DFT results

Task: estimate the r2SCAN+rVV10 result for orthorhombic CsRbAgP in Ama2.
Answer: mean Bader charge (Cs) 0.68 e, mean Bader charge (Rb) 0.74 e, mean Bader charge (Ag) -0.20 e and mean Bader charge (P) -1.22 e

Task: estimate the r2SCAN+rVV10 result for orthorhombic BaSr2SnS4 in Imma.
Answer: mean Bader charge (Ba) 1.44 e, mean Bader charge (Sr) 1.52 e, mean Bader charge (Sn) 1.04 e and mean Bader charge (S) -1.38 e

Task: estimate the DFT-r2SCAN result for monoclinic Sc3Au4Al2 in C2/m.
Answer: mean Bader charge (Sc) 1.64 e, mean Bader charge (Au) -2.01 e and mean Bader charge (Al) 1.57 e

Q: What does r2SCAN+U give for monoclinic BaDyFe4O7 in P21?
A: The mean Bader charge (Ba) is 1.58 e, the mean Bader charge (Dy) is 2.21 e, the mean Bader charge (Fe) is 1.45 e and the mean Bader charge (O) is -1.37 e.

Task: estimate the r2SCAN+rVV10 result for triclinic C6H9Br2IN2 in P-1.
Answer: mean Bader charge (C) 0.26 e, mean Bader charge (H) 0.21 e, mean Bader charge (N) -1.32 e, mean Bader charge (I) 0.16 e and mean Bader charge (Br) -0.47 e

Task: estimate the DFT-r2SCAN result for rhombohedral Sc4Co2Pd in R-3m.
Answer: mean Bader charge (Sc) 1.39 e, mean Bader charge (Co) -1.93 e and mean Bader charge (Pd) -1.68 e

Q: What does DFT-r2SCAN give for tetragonal BaAg2Al2 in P4/nmm?
A: The mean Bader charge (Ba) is 1.24 e, the mean Bader charge (Ag) is -1.33 e and the mean Bader charge (Al) is 0.71 e.

Task: estimate the DFT-r2SCAN result for UFeSi in Pnma.
Answer: mean Bader charge (U) 1.08 e, mean Bader charge (Fe) -0.30 e and mean Bader charge (Si) -0.78 e